Calculated properties

Formula & System & Method & Remark & Relative energy (bulk P42/mnm rutile plus free O$_2$ at 0 K taken as zero) [meV per cation] \\
\hline
free-standing TiO$_2$ in the rutile structure (P42/mnm, (101) slab, thickness = 6 cation layers) & 2 added O per 50 Å² on each face, bound as peroxide, 2×1 supercell & PBEsol on r²SCAN+rVV10 geometries & not checked against measurements; these methods wrongly put other TiO2 phases below rutile & 315.0 \\